| Crystal | Symmetry | System | Theory | Volume [A^3/atom] |
|---|---|---|---|---|
| In<sub>6</sub>P<sub>4</sub>AsSb | P3m1, trigonal | -1% biaxial strain in the (0001) plane | rMS-RPBEl | 27.8 |
| Ag2ZnSnS4 | P-42c | - | PBEsol | 22.3 |
| Ga<sub>2</sub>AlB<sub>2</sub>P<sub>5</sub> | R3m, rhombohedral | R3m order with 14% unlike pairs | r2SCAN | 16.8 |
| CdInGaGeN<sub>4</sub> | I-4, tetragonal | -1% uniaxial strain along [100] | MACE-MPA-0 (machine-learned potential) | 13.6 |